1. C4H6I2N2Zn in Cmcm, at 8 GPa: r²SCAN+D3(BJ) min. optical phonon freq. at Γ (imag. as negative) -314.5 cm^-1
2. trigonal VSn2Pt2S10 (vanadium tin platinum sulfide) in No. 164: rev-vdW-DF2 D_calc 5.517 g/cm^3, avg. NN distance r_NN 2.472 Å, length of lattice vector a 3.574 Å, unit cell dimension c 27.18 Å, ⟨d⟩ from the S site to its 3 NNs 2.473 Å
3. RuTaO4 in P2/c: DFT (r2SCAN) ΔE_f -2.15 eV per atom
4. La2MnPt3As4 in P-4m2, spins ferromagnetic: hybrid DFT (HSE06) (remark: doubtful: it includes the strain energy of another functional's geometry) ΔE_f -1.09 eV per atom
5. tetragonal HfSiO4 in No. 141, (001) in-plane biaxial strain of +0.5%: HSE06+BSE lowest bright exciton energy 6.538 eV, index of refraction n at a wavelength of 589 nm accounting for electron-hole attraction 2.017
6. monoclinic Si4Se5O in No. 12: WC calculated band gap 0.00 eV
7. TlYbF3 in Pm-3m: HSE06+BSE median optical transition energy 7.104 eV
8. InGa7Se5S3 in P3m1: r²SCAN+D3(BJ) hole effective mass (harmonic mean over directions) 0.400 m_e
9. Co5Al2 in R-3m: DFT (PBEsol) near-Fermi-level density of states (DOS, window half-width ≈ 0.2 eV) 1.281 states/eV per atom, spin polarisation of the electronic states near the Fermi level -71.20 %, maximum local spin moment 1.619 μB
10. triclinic C2H6N10O2 in No. 2, P = 3 GPa: DD-r²SCANH calculated band gap 5.83 eV
11. hexagonal ErPt2Zn3 intermetallic in No. 191: PBEsol+SOC net spin moment 0.40 μ_B/atom
12. rhombohedral Mn2Cl2BrI in No. 160: hybrid DFT (HSE06) net spin moment 1.67 μ_B/atom
13. trigonal Fr2KI3 (francium potassium iodide) in No. 164, P-3m1 chemical order, 17% hetero-pairs: DFT (r2SCAN) ΔE_f -1.82 eV per atom
14. triclinic In2AsSb in No. 1: DFT (r2SCAN) D_calc 5.564 g/cm^3, avg. NN distance r_NN 2.703 Å
15. NaIn2Br3 in C2/m, C2 order with 50% unlike pairs: DFT (PBEsol) (remark: doubtful: it relaxed to a cell whose proportions differ from the given one's by over 8%) mean high-frequency relative permittivity 5.342, static refractive index n(0) averaged over directions 2.311
16. orthorhombic BaSrMgS2I2 in No. 63: vdW-DF-cx hole effective mass (harmonic mean over directions) 0.809 m_e
17. hexagonal YTi3N4 (yttrium titanium nitride) in No. 194, same cell size and shape as YHf3N4: PET-OMAD-S (machine-learned potential) bulk modulus B 130 GPa
18. triclinic C22H12N2O2S in No. 2, P = 3 GPa: r²SCAN+D3(BJ) min. optical phonon freq. at Γ (imag. as negative) 52.15 cm^-1
19. Cd7S5SeTe in R3m: MACE-MPA-0 (machine-learned potential) volume per atom 22.3 Å3/atom
20. cubic MgZrIrIn intermetallic in No. 216: DFT (PBEsol) ΔE_f -0.50 eV per atom
21. tetragonal ZnAu5P (zinc gold phosphide) in No. 123: DFT (r2SCAN) ΔE_f 0.05 eV per atom
22. orthorhombic GeBi2S2Te2 in No. 25, P = 0.5 GPa: PET-OMAD-S (machine-learned potential) volume per atom 28.0 Å3/atom
23. monoclinic Cr3W2 intermetallic in No. 12: BEEF-vdW near-Fermi-level density of states (DOS, window half-width ≈ 0.2 eV) 0.689 states/eV per atom
24. orthorhombic Cd3BeS2Te2 in No. 25: DFT (PBEsol) transverse elastic wave velocity in the polycrystal 1.872 km/s, Debye temperature from elastic wave velocities 211.2 K